Computed values

| Compound | System | Theory | Relative energy of the triplet state (singlet taken as zero) [kJ/mol] |
|---|---|---|---|
| gaseous Rh(CH3O)2Cl | - | PW6B95-D3(BJ)//ωB97X-D3(BJ) | 14.6 |
| gaseous Ni(SiHCl2)(tmeda)Cl | tmeda: tetramethylethylenediamine | ωB97M-V//ωB97X-D3(BJ) | 8.9 |